gas-phase reaction ZnH(NEt2) → ZnH2 + EtN=CHMe by r2SCAN-D4//PBE0-D3(BJ) (remark: not checked against measurements) => activation enthalpy at 298 K (one step) 152.5 kJ/mol